- CrPO5 in Cc, Mo substituting for Cr, 1 in 4: WC (remark: doubtful) computed largest eigenvalue gap in the neighborhood of the Fermi level 0.596 eV
- Hf$_4$TaSe$_5$Te$_5$ in P3m1, hafnium-site bismuth (Bi$_\text{Hf}$) (site 4 of 4), 1 in every 12 substituted: rVV10 electronic density of states near the Fermi level (within about 0.4 eV) 0.340 states/eV per atom
- SrCuGe in I4$_1$md, (1 1 0) surface, t$_{film}$ = 6.1 Å: HSEsol (remark: doubtful: it includes the strain energy of another functional's geometry) surface energy γ 0.90 J/m^2
- Mg$_2$Pb$_3$Se$_3$Te$_2$ in Imm2: DFT-PBEsol enthalpy of formation -0.65 eV atom⁻¹